rock-salt TiC (space group Fm-3m, no. 225) / DFT (LDA) / density of states within about 0.4 eV of the Fermi level 0.166 states/eV per atom
Co<sub>4</sub>InO<sub>8</sub> (space group F-43m, no. 216) / DFT (PBEsol) / bulk modulus 162 GPa
CoPt<sub>9</sub>Ni<sub>2</sub> (space group P4/mmm, no. 123), neutral Va<sub>Pt</sub> center (site 3 of 4), 48-atom cell / DFT (PBEsol) / mean outward shift of the defect site's first shell of neighbours -0.056 Å / largest shift of a host atom 0.078 Å
WTi<sub>2</sub>VC<sub>4</sub> (space group R-3m, no. 166), Fe<sub>W</sub> center, 1 in 4 / MACE-MPA-0 (machine-learned potential) / substitution energy 1.55 eV
CoSb<sub>2</sub>O<sub>3</sub>Br<sub>2</sub> (space group P-1, no. 2), two-dimensional structure, 2 layers / hybrid DFT (HSE06) (remark: not the ground state) / net moment 0.38 μB per atom
AgBiSF<sub>2</sub> (space group Cmcm, no. 63), (100) facet, 5.7 Å film / hybrid DFT (HSE06) / electron affinity 3.57 eV
NbMo2CrN4 (space group P3m1), O substituting for N (next to 6 Mo), 1 in 16 / DFT (r2SCAN) / lattice constant a 2.822 Å / lattice constant c 11.28 Å / mean distance from the doped site to its 6 nearest neighbours 2.225 Å / change in volume per atom 0.354 %
Sn3Ge2Si7 (space group P3m1), Pb substituting for Sn (site 3 of 3), 1 in 9 / SCAN+rVV10 / calculated widest gap near the Fermi level 0.256 eV / calculated gap between filled and empty levels 0.256 eV
Co<sub>8</sub>Cu (space group I4/mmm, no. 139) / MEAM (force field) / elastic constant C44 98.05 GPa / Poisson's ratio (Hill average) 0.307 / longitudinal speed of sound in a polycrystal 5.846 km/s / transverse speed of sound in a polycrystal 3.083 km/s / elastic Debye temperature 458.7 K
Al<sub>3</sub>P<sub>2</sub>As (space group P-4m2, no. 115), neutral Va<sub>Al</sub> center (site 4 of 4), 48-atom cell, from the pure elements / hybrid DFT (HSE06) (remark: doubtful: it includes the strain energy of another functional's geometry) / defect formation energy 4.70 eV
Sn<sub>5</sub>SSe<sub>4</sub> (space group C2/m, no. 12), (110) facet, 7.9 Å film / DFT (r2SCAN) / mean distance to the nearest neighbour 2.705 Å / distance between the film's outermost nuclei 6.965 Å / shortest distance between two atoms 2.647 Å
TiTe<sub>4</sub> (space group P4/mcc, no. 124) / PET-OMat-S (machine-learned potential) / volume 29.5 Å³ per atom
monoclinic LaTaO<sub>4</sub>, C<sub>O</sub> center (site 3 of 4), 6.25% C / hybrid DFT (HSE06) / calculated widest gap near the Fermi level 2.252 eV / calculated gap between filled and empty levels 2.252 eV / net spin moment of the cell 2 μB
BaCo2S3 (space group Cmcm), Se substituting for S (4-fold site), 1 in 12 / BEEF-vdW (remark: doubtful: it includes the strain energy of another functional's geometry) / substitution energy 0.63 eV
VPt<sub>12</sub>Au<sub>3</sub> (space group P4/mmm, no. 123), neutral Va<sub>Pt</sub> center (site 2 of 5), 32-atom cell / hybrid DFT (HSE06) / density of states within about 0.4 eV of the Fermi level 0.729 states/eV per atom
MgAl<sub>2</sub>O<sub>4</sub> spinel / TM / calculated widest gap near the Fermi level 5.381 eV / calculated gap between filled and empty levels 5.381 eV